Calculated properties

Ti<sub>2</sub>MoTe<sub>4</sub> (P2<sub>1</sub>/m) by r²SCAN => ρ<sub>calc</sub> 6.71 g/cm^3, cohesive energy E<sub>c</sub> 4.04 eV/atom, density of states at the Fermi level 0.324 per eV per atom
TbInSiO<sub>5</sub> (Imma) by r²SCAN => ρ<sub>calc</sub> 5.68 g/cm^3, energy above the convex hull of competing phases 148 meV/atom
Ba<sub>2</sub>Ti<sub>5</sub>O<sub>9</sub> (P4/mmm) by PBEsol => ρ<sub>calc</sub> 5.67 g/cm^3, energy above the convex hull of competing phases 43 meV/atom, density of states at the Fermi level 0.38 per eV per atom
Ga<sub>2</sub>Ge<sub>7</sub> (Pmma) by r²SCAN => ρ<sub>calc</sub> 5.47 g/cm^3, energy above the convex hull of competing phases 45 meV/atom, cohesive energy E<sub>c</sub> 3.60 eV/atom, density of states at the Fermi level 0.11 per eV per atom
V<sub>3</sub>Se<sub>5</sub> (P6<sub>3</sub>/mmc) by r2SCAN+rVV10 => ρ<sub>calc</sub> 5.65 g/cm^3, energy above the convex hull of competing phases 128 meV/atom, cohesive energy E<sub>c</sub> 4.37 eV/atom, density of states at the Fermi level 0.45 per eV per atom
Zr<sub>3</sub>Os<sub>3</sub>Si<sub>2</sub>B (P-62m) by r²SCAN => ρ<sub>calc</sub> 11.19 g/cm^3, cohesive energy E<sub>c</sub> 7.15 eV/atom, density of states at the Fermi level 0.38 per eV per atom
CuIrO<sub>2</sub> (Pmmm) by r²SCAN => ρ<sub>calc</sub> 10.43 g/cm^3, energy above the convex hull of competing phases 144 meV/atom, cohesive energy E<sub>c</sub> 4.77 eV/atom, density of states at the Fermi level 0.26 per eV per atom
BaNb<sub>2</sub>Ni (P4bm) by r²SCAN => ρ<sub>calc</sub> 5.53 g/cm^3, energy above the convex hull of competing phases 73 meV/atom, cohesive energy E<sub>c</sub> 4.94 eV/atom, density of states at the Fermi level 0.98 per eV per atom
SrScIO6 (P312) by r²SCAN => ρ<sub>calc</sub> 4.53 g/cm^3, energy above the convex hull of competing phases -42 meV/atom, cohesive energy E<sub>c</sub> 4.77 eV/atom
MnZrO3 (Ibca) by r2SCAN+U => ρ<sub>calc</sub> 5.13 g/cm^3, energy above the convex hull of competing phases 37 meV/atom
CoIr<sub>2</sub>S<sub>5</sub> (C2/c) by r2SCAN+rVV10 => ρ<sub>calc</sub> 7.95 g/cm^3, energy above the convex hull of competing phases 106 meV/atom, cohesive energy E<sub>c</sub> 4.88 eV/atom, density of states at the Fermi level 0.17 per eV per atom
Sr3YFeN4 (P-1) by r²SCAN => ρ<sub>calc</sub> 5.00 g/cm^3, energy above the convex hull of competing phases 98 meV/atom, cohesive energy E<sub>c</sub> 4.67 eV/atom, density of states at the Fermi level 0.09 per eV per atom
ZnGa<sub>2</sub>SnN<sub>4</sub> (Pmn2<sub>1</sub>) by r²SCAN => ρ<sub>calc</sub> 6.37 g/cm^3, energy above the convex hull of competing phases 10 meV/atom, cohesive energy E<sub>c</sub> 4.06 eV/atom
MnTc3O8 (C2/m) by r²SCAN => ρ<sub>calc</sub> 6.24 g/cm^3, energy above the convex hull of competing phases 4 meV/atom, cohesive energy E<sub>c</sub> 5.46 eV/atom, density of states at the Fermi level 0.16 per eV per atom
Cu<sub>2</sub>NiIn (C2/m) by r²SCAN => ρ<sub>calc</sub> 8.83 g/cm^3, energy above the convex hull of competing phases 16 meV/atom, cohesive energy E<sub>c</sub> 3.81 eV/atom, density of states at the Fermi level 0.37 per eV per atom
Ni<sub>2</sub>Sb<sub>2</sub>Te<sub>5</sub> (P1) by r2SCAN+rVV10 => ρ<sub>calc</sub> 6.80 g/cm^3, energy above the convex hull of competing phases 39 meV/atom, cohesive energy E<sub>c</sub> 3.28 eV/atom, density of states at the Fermi level 0.29 per eV per atom
TiRu<sub>2</sub>O<sub>7</sub> (Pnma) by r2SCAN+rVV10 => ρ<sub>calc</sub> 5.72 g/cm^3, energy above the convex hull of competing phases 20 meV/atom, cohesive energy E<sub>c</sub> 5.57 eV/atom
Ag<sub>2</sub>ScSbO<sub>5</sub> (P3) by r2SCAN+rVV10 => ρ<sub>calc</sub> 6.22 g/cm^3, energy above the convex hull of competing phases 42 meV/atom, cohesive energy E<sub>c</sub> 4.83 eV/atom, density of states at the Fermi level 0.06 per eV per atom
Sr<sub>2</sub>CoGaAsO<sub>3</sub> (P4/nmm) by r²SCAN => ρ<sub>calc</sub> 5.94 g/cm^3, cohesive energy E<sub>c</sub> 4.87 eV/atom, density of states at the Fermi level 0.192 per eV per atom
CuHgPCl (I4<sub>1</sub>/amd) by r2SCAN+rVV10 => ρ<sub>calc</sub> 5.46 g/cm^3, energy above the convex hull of competing phases 143 meV/atom, cohesive energy E<sub>c</sub> 2.73 eV/atom
Mo<sub>3</sub>Ge<sub>2</sub> (I-42m), NM calculation by r²SCAN => ρ<sub>calc</sub> 9.26 g/cm^3, cohesive energy E<sub>c</sub> 4.98 eV/atom, density of states at the Fermi level 0.417 per eV per atom
Bi<sub>2</sub>TeSe<sub>5</sub> (P1) by r2SCAN+rVV10 => ρ<sub>calc</sub> 6.60 g/cm^3, energy above the convex hull of competing phases 23 meV/atom, cohesive energy E<sub>c</sub> 2.89 eV/atom
Mn<sub>2</sub>InTiTe<sub>5</sub> (P2<sub>1</sub>/m) by r2SCAN+rVV10 => ρ<sub>calc</sub> 6.30 g/cm^3, energy above the convex hull of competing phases 57 meV/atom, cohesive energy E<sub>c</sub> 3.57 eV/atom, density of states at the Fermi level 0.28 per eV per atom
Mo<sub>4</sub>RhB<sub>4</sub> (C2/m) by r²SCAN => ρ<sub>calc</sub> 9.09 g/cm^3, energy above the convex hull of competing phases 27 meV/atom, cohesive energy E<sub>c</sub> 6.32 eV/atom, density of states at the Fermi level 0.42 per eV per atom
NbNF<sub>2</sub> (P-3m1) by r2SCAN+rVV10 => ρ<sub>calc</sub> 5.18 g/cm^3, energy above the convex hull of competing phases 213 meV/atom, cohesive energy E<sub>c</sub> 5.59 eV/atom
NbMo4N3 (C2/m) by r²SCAN => ρ<sub>calc</sub> 9.15 g/cm^3, energy above the convex hull of competing phases 98 meV/atom, cohesive energy E<sub>c</sub> 5.93 eV/atom, density of states at the Fermi level 0.52 per eV per atom
Y<sub>5</sub>N<sub>4</sub> (R-3m) by r²SCAN => ρ<sub>calc</sub> 4.83 g/cm^3, energy above the convex hull of competing phases 166 meV/atom, cohesive energy E<sub>c</sub> 5.99 eV/atom, density of states at the Fermi level 0.24 per eV per atom
LiGdHfO<sub>4</sub> (P4<sub>1</sub>22) by r²SCAN => ρ<sub>calc</sub> 6.68 g/cm^3, energy above the convex hull of competing phases 158 meV/atom, cohesive energy E<sub>c</sub> 6.62 eV/atom
CuPtS<sub>2</sub> (Pmmm) by r2SCAN+rVV10 => ρ<sub>calc</sub> 7.37 g/cm^3, energy above the convex hull of competing phases 84 meV/atom, cohesive energy E<sub>c</sub> 4.42 eV/atom, density of states at the Fermi level 0.33 per eV per atom
NbVSe<sub>4</sub> (P6<sub>3</sub>/mmc) by r2SCAN+rVV10 => ρ<sub>calc</sub> 5.95 g/cm^3, energy above the convex hull of competing phases 22 meV/atom, cohesive energy E<sub>c</sub> 4.65 eV/atom, density of states at the Fermi level 0.56 per eV per atom
anatase hafnium dioxide by r2SCAN+U => ρ<sub>calc</sub> 8.32 g/cm^3 [experiment: HfO2 (phase not stated): density = 10.2 g/cm³]
Ti<sub>2</sub>TaFe<sub>4</sub>Ru<sub>2</sub>Ge<sub>3</sub> (I4/mmm) by r²SCAN => ρ<sub>calc</sub> 9.86 g/cm^3, energy above the convex hull of competing phases 95 meV/atom, cohesive energy E<sub>c</sub> 5.38 eV/atom, density of states at the Fermi level 0.15 per eV per atom